Calculated properties

When RbLi2AsBr6 (R-3) is calculated with r2SCAN+SOC, the direction-averaged hole mass mh (harmonic mean) is 2.657 m_0.
We ran DFT (PBEsol) on SiGeSe4O12 (P-1) (remark: doubtful) and found that its direction-averaged hole mass mh (harmonic mean) is 3.689 m_0.